Simulation summary

Al2C2NbZr3 [P3m1, No. 156], +1% biaxial strain parallel to (0001) by HSE → density of states within about 0.2 eV of the Fermi level 0.236 states/eV per atom
Ni5Li2Sn [I4/mmm] by vdW-DF-cx → density of states within about 0.2 eV of the Fermi level 0.593 states/eV per atom
Co5Pd [P-3m1, No. 164] by r²SCAN → density of states within about 0.2 eV of the Fermi level 0.776 states/eV per atom, spin polarisation near the Fermi level -63.88 %, largest spin moment on one atom 1.965 μB
Al3CoNi [Imm2, No. 44], -1% biaxial strain parallel to (100) by r²SCAN → density of states within about 0.2 eV of the Fermi level 0.572 states/eV per atom, energy relative to the unstrained cell 2.467 meV/atom, mean in-plane stress, positive in tension -2.934 GPa
Fe3Zn [R-3m, No. 166] by r²SCAN → density of states within about 0.2 eV of the Fermi level 0.744 states/eV per atom, mean Fermi velocity 3.129 10⁵ m/s, spin polarisation near the Fermi level -59.74 %, largest spin moment on one atom 2.588 μB
Co4Ga3Mn [Pmmm, No. 47], +0.8% biaxial strain parallel to (100) by r²SCAN (remark: doubtful) → density of states within about 0.2 eV of the Fermi level 0.379 states/eV per atom, spin polarisation near the Fermi level 45.38 %, largest spin moment on one atom 3.326 μB
CoNiSi2 [P2_1, No. 4], same cell size and shape as CoPtSi2 by r²SCAN → density of states within about 0.2 eV of the Fermi level 0.470 states/eV per atom
Mo3RuV4 [P4/mmm, No. 123] by DFT-LDA → density of states within about 0.2 eV of the Fermi level 0.646 states/eV per atom
TaTiMn4B2 [Amm2] by r²SCAN (remark: doubtful) → density of states within about 0.2 eV of the Fermi level 0.588 states/eV per atom, spin polarisation near the Fermi level 11.30 %, largest spin moment on one atom 2.558 μB
Ag3Pt4Sn [I4/mmm, No. 139] by r2SCAN+rVV10 → density of states within about 0.2 eV of the Fermi level 0.321 states/eV per atom
AuCuPd4Sn4 [Pm, No. 6], +1.2% uniaxial strain parallel to [010] by r2SCAN+SOC → density of states within about 0.2 eV of the Fermi level 0.325 states/eV per atom
Sc2AsTe [R-3m], +3% uniaxial strain along [11-20], other dimensions held by HSE → density of states within about 0.2 eV of the Fermi level 0.396 states/eV per atom, mean Fermi velocity 5.463 10⁵ m/s, energy relative to the unstrained cell 8.930 meV/atom, uniaxial stress, positive in tension 4.033 GPa
Cu7Pb [Fm-3m] by HSE → density of states within about 0.2 eV of the Fermi level 0.220 states/eV per atom
Ge2Nb2Ti [P4/mbm, No. 127] by MS-B86bl → density of states within about 0.2 eV of the Fermi level 0.326 states/eV per atom
Si2S3 [P-31m] by DFT-LDA → density of states within about 0.2 eV of the Fermi level 0.364 states/eV per atom
C3Cr2Hf2 [R3m, No. 160], +2% biaxial strain parallel to (10-10) by r²SCAN (remark: doubtful: the average over energy may be far from the value at the Fermi level itself, and can even change the other way) → density of states within about 0.2 eV of the Fermi level 0.259 states/eV per atom